First-principles data

Formula	Symmetry	Case	Method	Remark	Result
m-ZrO2	-	C_i defect, spin magnetic moments of 1 and 0 μB in charge states -1 and -2, respectively, metastable in charge state -2	HISS	one charge is never the lowest (negative U); the host also self-traps holes; such values missed their lab check	spectral width of the emission at T = 0 K (h⁺ capture, initial q = -2) 0.59 eV
rutile SnO2	P42/mnm	Pd on Sn's site, net spin 1 μB at charge +1 and 0 μB at charge 0	HISS	such values missed their lab check	0 K emission peak width (FWHM) for capture of a CBM electron by the +1 charge state 0.51 eV
alpha-BeO	-	B_Be defect, spin magnetic moments of 1 and 0 μB in charge states -2 and -3, respectively, metastable in charge state -3	HSE06 hybrid DFT	it has rearranged away from the named sites; one charge is never the lowest (negative U); such values missed their lab check	spectral width of the emission at T = 0 K (h⁺ capture, initial q = -3) 0.85 eV
zinc-blende ZnS	F-43m, No. 216	Ag_Zn defect, spin-polarized, total moment 1 μB at charge state 0 and 0 μB at charge state -1	r2SCAN meta-GGA	such values missed their lab check	0 K emission peak width (FWHM) for capture of a CBM electron by the 0 charge state 0.17 eV; spectral width of the emission at T = 0 K (h⁺ capture, initial q = -1) 0.15 eV
Si	-	Pt_Si-Al_Si associate, spin-polarized, total moment 0 μB at charge state +1 and 1 μB at charge state 0	HSE06 hybrid DFT	such values missed their lab check	0 K emission peak width (FWHM) for capture of a CBM electron by the +1 charge state 0.10 eV; spectral width of the emission at T = 0 K (h⁺ capture, initial q = 0) 0.09 eV
tetragonal SrTiO3	I4/mcm, No. 140	Co_Ti defect, spin-polarized, total moment 2 μB at charge state +1 and 1 μB at charge state 0	HSE06 hybrid DFT	the same atoms are lower as another defect; the spin is unsure; depends on the cell's size; may include a distortion of the host itself; such values missed their lab check	0 K emission peak width (FWHM) for capture of a CBM electron by the +1 charge state 0.52 eV
ZnTe	-	Fe_Zn defect, spin-polarized, total moment 4 μB at charge state 0 and 3 μB at charge state -1	r2SCAN meta-GGA	such values missed their lab check	0 K emission peak width (FWHM) for capture of a CBM electron by the 0 charge state 0.11 eV; spectral width of the emission at T = 0 K (h⁺ capture, initial q = -1) 0.11 eV
monoclinic HfO2	P21/c	Si on Hf's site next to W on Hf's site, net spin 1 μB at charge -1 and 2 μB at charge -2, in a metastable form at charge -2	DD-r²SCAN	may be a broken-symmetry spin state; the host also self-traps holes; such values missed their lab check	spectral width of the emission at T = 0 K (h⁺ capture, initial q = -2) 0.62 eV
C	Fd-3m, No. 227	Cd_C defect, spin-polarized, total moment 2 μB at charge state 0 and 1 μB at charge state -1	HSE06 hybrid DFT	such values missed their lab check	0 K emission peak width (FWHM) for capture of a CBM electron by the 0 charge state 0.18 eV; spectral width of the emission at T = 0 K (h⁺ capture, initial q = -1) 0.18 eV
zinc-blende Si0.5Ge0.5	F-43m, No. 216	V_Ge-P_Si associate, ordered compound, not a random alloy, M_tot(q = 0) = 1 μB, M_tot(q = -1) = 0 μB	HISS	the same atoms are lower as another defect; such values missed their lab check	0 K emission peak width (FWHM) for capture of a CBM electron by the 0 charge state 0.08 eV; spectral width of the emission at T = 0 K (h⁺ capture, initial q = -1) 0.06 eV
ZnSe	-	Fe_Zn defect, spin-polarized, total moment 5 μB at charge state +1 and 4 μB at charge state 0	DD-r²SCAN	such values missed their lab check	0 K emission peak width (FWHM) for capture of a CBM electron by the +1 charge state 0.19 eV; spectral width of the emission at T = 0 K (h⁺ capture, initial q = 0) 0.18 eV
4H-SiC	P63mc	N on C's site next to a vacancy of Si, on the hexagonal site of C and the quasi-cubic site of Si, net spin 2 μB at charge -1 and 1 μB at charge -2	HSE06 hybrid DFT	such values missed their lab check	spectral width of the emission at T = 0 K (h⁺ capture, initial q = -2) 0.38 eV
α-quartz SiO2	-	Na_i-Ge_Si associate, spin magnetic moments of 1 and 0 μB in charge states 0 and -1, respectively, metastable in charge state 0	HISS	it has rearranged away from the named sites; one charge is never the lowest (negative U); such values missed their lab check	0 K emission peak width (FWHM) for capture of a CBM electron by the 0 charge state 0.67 eV; spectral width of the emission at T = 0 K (h⁺ capture, initial q = -1) 0.63 eV
alpha-Al2O3	R-3c, No. 167	As_Al defect, spin-polarized, total moment 1 μB at charge state +1 and 0 μB at charge state 0	HISS	one charge is never the lowest (negative U); such values missed their lab check	0 K emission peak width (FWHM) for capture of a CBM electron by the +1 charge state 0.91 eV; spectral width of the emission at T = 0 K (h⁺ capture, initial q = 0) 0.77 eV
Cu2O	Pn-3m	Mg on Cu's site, net spin 1 μB at charge 0 and 0 μB at charge -1, in a metastable form at charge 0	HSE06 hybrid DFT	such values missed their lab check	spectral width of the emission at T = 0 K (h⁺ capture, initial q = -1) 0.15 eV
ordered Hf0.5Zr0.5O2	Pc, No. 7	Rh_Hf defect, spin-polarized, total moment 1 μB at charge state 0 and 0 μB at charge state -1	HSE06 hybrid DFT	such values missed their lab check	0 K emission peak width (FWHM) for capture of a CBM electron by the 0 charge state 0.53 eV
monoclinic Ga2O3	-	Sr_Ga defect, Ga site in a shell of 6 O, mean radius 2.00 Å, charge states +1 and 0 with net moments of 2 μB and 1 μB respectively, the 0 state being metastable	HISS	the same atoms are lower as another defect; such values missed their lab check	0 K emission peak width (FWHM) for capture of a CBM electron by the +1 charge state 0.59 eV
rutile (TiO2)	-	Tc_Ti defect, spin-polarized, total moment 2 μB at charge state +1 and 3 μB at charge state 0	HSE06 hybrid DFT	depends on the cell's size; such values missed their lab check	0 K emission peak width (FWHM) for capture of a CBM electron by the +1 charge state 0.49 eV
bixbyite In2O3	-	Te_O defect, spin-polarized, total moment 1 μB at charge state +5 and 0 μB at charge state +4	HSE06 hybrid DFT	one charge is never the lowest (negative U); it has rearranged away from the named sites; an unsure charge correction; such values missed their lab check	0 K emission peak width (FWHM) for capture of a CBM electron by the +5 charge state 0.45 eV
Si2N2O	Cmc21	B on Si's site, net spin 1 μB at charge 0 and 0 μB at charge -1	HSE06 hybrid DFT	such values missed their lab check	0 K emission peak width (FWHM) for capture of a CBM electron by the 0 charge state 0.73 eV
InGaZnO4	P2/m	Ga on Zn's site next to a vacancy of In, with its cations ordered, on the In site with 6 O neighbours at a mean 2.19 Å, net spin 2 μB at charge +2 and 1 μB at charge +1	DD-r²SCAN	the same atoms are lower as another defect; such values missed their lab check	0 K emission peak width (FWHM) for capture of a CBM electron by the +2 charge state 0.52 eV
wurtzite AlN	P63mc	Al on N's site, net spin 2 μB at charge +2 and 3 μB at charge +1	HISS	such values missed their lab check	0 K emission peak width (FWHM) for capture of a CBM electron by the +2 charge state 0.50 eV; spectral width of the emission at T = 0 K (h⁺ capture, initial q = +1) 0.42 eV
wurtzite GaN	P63mc	Ge on Ga's site next to a vacancy of Ga, net spin 1 μB at charge -1 and 0 μB at charge -2	HISS	such values missed their lab check	0 K emission peak width (FWHM) for capture of a CBM electron by the -1 charge state 0.46 eV; spectral width of the emission at T = 0 K (h⁺ capture, initial q = -2) 0.44 eV
CuAu-I ordered In0.5Ga0.5As	-	Pd_Ga defect, spin-polarized, total moment 1 μB at charge state 0 and 0 μB at charge state -1	HISS	such values missed their lab check	0 K emission peak width (FWHM) for capture of a CBM electron by the 0 charge state 0.09 eV; spectral width of the emission at T = 0 K (h⁺ capture, initial q = -1) 0.10 eV